dissociation of adsorbed CH<sub>3</sub>C(O)<sub>2</sub>CHC(CH<sub>3</sub>)O into adsorbed CH<sub>3</sub>C(O)<sub>2</sub>CHC(CH<sub>2</sub>)O and H on Rh(211) by harmonic transition-state theory on optB88-vdW//rev-vdW-DF2 (remark: the same calculation in rev-vdW-DF2 missed its lab check on barriers) => log10 of the forward rate constant in s⁻¹ at 200 °C 9.3, log10 of the forward rate constant in s⁻¹ at 300 °C 9.9, log10 of the forward rate constant in s⁻¹ at 400 °C 10.2, log10 k<sub>b</sub> (s⁻¹ per site, unit coverages) at 300 °C 5.9
CH<sub>3</sub>C(C)CCCH<sub>3</sub>* → 2 CH<sub>3</sub>CC* on Ru(10-11) by harmonic transition-state theory on rev-vdW-DF2 (remark: this method missed its lab check on barriers) => log10 of the forward rate constant in s⁻¹ at 200 °C 5.2, log10 of the forward rate constant in s⁻¹ at 300 °C 6.7, log10 of the forward rate constant in s⁻¹ at 400 °C 7.7, log10 k<sub>b</sub> (s⁻¹ per site, unit coverages) at 300 °C 2.2
conversion of adsorbed Mo(NH)F to adsorbed Mo(HF)N on Mo/N-terminated β-Mo<sub>2</sub>N(001) by harmonic transition-state theory on RPBE//rev-vdW-DF2 (remark: the barrier may be far too high, as the path may not begin at the reactant's lowest pose) => log10 of the forward rate constant in s⁻¹ at 200 °C -10.7, log10 of the forward rate constant in s⁻¹ at 300 °C -6.5, log10 of the forward rate constant in s⁻¹ at 400 °C -3.6, log10(k_−1/s⁻¹), reverse step, T = 300 °C 9.3
the reaction SiHCH3* → SiCH3* + H* on Si-terminated ZrSi2(021) (axes c < a < b) by harmonic transition-state theory on rev-vdW-DF2 (remark: this method missed its lab check on barriers) => log10 of the forward rate constant in s⁻¹ at 200 °C 10.9, log10 of the forward rate constant in s⁻¹ at 300 °C 11.4, log10 of the forward rate constant in s⁻¹ at 400 °C 11.7, log10 k<sub>b</sub> (s⁻¹ per site, unit coverages) at 300 °C 7.1
surface reaction SiCl<sub>2</sub>F* → SiClF* + Cl* on the Si-terminated IrSi(011) surface (axes b < a < c) by harmonic transition-state theory on rev-vdW-DF2 (remark: this method missed its lab check on barriers) => log10 of the forward rate constant in s⁻¹ at 200 °C 12.5, log10 of the forward rate constant in s⁻¹ at 300 °C 12.6, log10 of the forward rate constant in s⁻¹ at 400 °C 12.6, log10 k<sub>b</sub> (s⁻¹ per site, unit coverages) at 300 °C 7.2
the reaction CHC(C)OH* → CHC(C)O* + H* on Ir(211) by harmonic transition-state theory on RPBE//rev-vdW-DF2 => log10 of the forward rate constant in s⁻¹ at 200 °C 6.5, log10 of the forward rate constant in s⁻¹ at 300 °C 7.6, log10 of the forward rate constant in s⁻¹ at 400 °C 8.4, log10 k<sub>b</sub> (s⁻¹ per site, unit coverages) at 300 °C 4.9
SiI<sub>2</sub>N(C(CH<sub>3</sub>)(NCH(CH<sub>3</sub>)<sub>2</sub>))(CH(CH<sub>3</sub>)<sub>2</sub>)* dissociation on Si-terminated CoSi<sub>2</sub>(111) (forming SiIN(C(CH<sub>3</sub>)(NCH(CH<sub>3</sub>)<sub>2</sub>))(CH(CH<sub>3</sub>)<sub>2</sub>)* + I*) by harmonic transition-state theory on optB88-vdW//rev-vdW-DF2 (remark: the same calculation in rev-vdW-DF2 missed its lab check on barriers) => log10 of the forward rate constant in s⁻¹ at 200 °C 12.0, log10 of the forward rate constant in s⁻¹ at 300 °C 12.1, log10 of the forward rate constant in s⁻¹ at 400 °C 12.3, log10 k<sub>b</sub> (s⁻¹ per site, unit coverages) at 300 °C 6.7
SiBr<sub>2</sub>N(CH<sub>3</sub>)<sub>2</sub>* → SiBrN(CH<sub>3</sub>)<sub>2</sub>* + Br* on the Si-terminated C54-TiSi<sub>2</sub>(111) surface by harmonic transition-state theory on RPBE//rev-vdW-DF2 => log10 of the forward rate constant in s⁻¹ at 200 °C 7.7, log10 of the forward rate constant in s⁻¹ at 300 °C 8.6, log10 of the forward rate constant in s⁻¹ at 400 °C 9.2, log10 k<sub>b</sub> (s⁻¹ per site, unit coverages) at 300 °C 8.8
*SiICH₂CHCH₂ → *SiCH₂CHCH₂ + *I on the Co/Si-terminated CoSi(100) facet by harmonic transition-state theory on r²SCAN+rVV10//rev-vdW-DF2 (remark: the same calculation in rev-vdW-DF2 missed its lab check on barriers; the slab's lower magnetic state isn't used) => log10 of the forward rate constant in s⁻¹ at 200 °C 8.3, log10 of the forward rate constant in s⁻¹ at 300 °C 9.0, log10 of the forward rate constant in s⁻¹ at 400 °C 9.5, log10 k<sub>b</sub> (s⁻¹ per site, unit coverages) at 300 °C 11.9
reaction Al(N(CH3)2)(EtCp)* → Al(N(CH3)2)* + (EtCp)* on Al/Ni-terminated NiAl(110) by harmonic transition-state theory on rev-vdW-DF2 (remark: this method missed its lab check on barriers; no saddle, as the path falls straight to the products) => log10 of the forward rate constant in s⁻¹ at 200 °C 2.1, log10 of the forward rate constant in s⁻¹ at 300 °C 4.1, log10 of the forward rate constant in s⁻¹ at 400 °C 5.5, log10 k<sub>b</sub> (s⁻¹ per site, unit coverages) at 300 °C 8.9
reaction AlH(CH<sub>3</sub>)<sub>2</sub>F* + TaF<sub>4</sub>* → Al(CH<sub>3</sub>)<sub>2</sub>F* + TaHF<sub>4</sub>* on the Al-terminated Al<sub>3</sub>Ta(110) surface by harmonic transition-state theory on RPBE//rev-vdW-DF2 (remark: no saddle, as the path falls straight to the products) => common logarithm of the rate constant of the forward reaction in s⁻¹ per site, at 200 °C and unit coverages 4.7, common logarithm of the rate constant of the forward reaction in s⁻¹ per site, at 300 °C and unit coverages 5.9, common logarithm of the rate constant of the forward reaction in s⁻¹ per site, at 400 °C and unit coverages 6.7, log10 k<sub>b</sub> (s⁻¹ per site, unit coverages) at 300 °C 9.8
reaction Ta((CH3)3CN)(NH2)* → Ta((CH3)3CNH)(NH)* on N-terminated ε-TaN(10-11) by harmonic transition-state theory on RPBE//rev-vdW-DF2 => log10 of the forward rate constant in s⁻¹ at 200 °C -8.6, log10 of the forward rate constant in s⁻¹ at 300 °C -4.9, log10 of the forward rate constant in s⁻¹ at 400 °C -2.3, log10(k_−1/s⁻¹), reverse step, T = 300 °C -3.6
the reaction Ni(EtCp)* + H* → Ni* + EtCpH* on Ni-terminated δ-Ni2Si(100) (axes b < a < c), EtCpH: 1-ethylcyclopentadiene by harmonic transition-state theory on rev-vdW-DF2 (remark: this method missed its lab check on barriers; the saddle is only one stage's, and another may be higher; DFT didn't follow the whole path) => common logarithm of the rate constant of the forward reaction in s⁻¹ per site, at 200 °C and unit coverages 4.7, common logarithm of the rate constant of the forward reaction in s⁻¹ per site, at 300 °C and unit coverages 6.2, common logarithm of the rate constant of the forward reaction in s⁻¹ per site, at 400 °C and unit coverages 7.2, log10 k<sub>b</sub> (s⁻¹ per site, unit coverages) at 300 °C 9.0
dissociation of adsorbed SiCl<sub>3</sub>OCH<sub>3</sub> into SiCl<sub>2</sub>OCH<sub>3</sub>* and Cl* on Si-terminated NbSi<sub>2</sub>(10-12) by harmonic transition-state theory on RPBE//rev-vdW-DF2 (remark: DFT didn't follow the whole path; the reactant is unbound in this method, so this means little) => log10 of the forward rate constant in s⁻¹ at 200 °C 1.8, log10 of the forward rate constant in s⁻¹ at 300 °C 3.4, log10 of the forward rate constant in s⁻¹ at 400 °C 4.6
CHCCHCCH(a) → CHCCHCC(a) + H(a) on IrAl(110)-Al/Ir by harmonic transition-state theory on RPBE//rev-vdW-DF2 (remark: a much lower path may exist) => log10 of the forward rate constant in s⁻¹ at 200 °C 1.5, log10 of the forward rate constant in s⁻¹ at 300 °C 3.6, log10 of the forward rate constant in s⁻¹ at 400 °C 5.2, log10 k<sub>b</sub> (s⁻¹ per site, unit coverages) at 300 °C 2.9
reaction of adsorbed NH<sub>2</sub> with adsorbed O to form adsorbed NH and adsorbed OH on the Si-terminated (10-12) facet of TaSi<sub>2</sub> by harmonic transition-state theory on optB88-vdW//rev-vdW-DF2 (remark: the same calculation in rev-vdW-DF2 missed its lab check on barriers; the surface itself rearranges; the barrier may be too low, as DFT didn't follow the whole path) => common logarithm of the rate constant of the forward reaction in s⁻¹ per site, at 200 °C and unit coverages 1.4, common logarithm of the rate constant of the forward reaction in s⁻¹ per site, at 300 °C and unit coverages 3.4, common logarithm of the rate constant of the forward reaction in s⁻¹ per site, at 400 °C and unit coverages 4.8, log10 k<sub>b</sub> (s⁻¹ per site, unit coverages) at 300 °C 7.5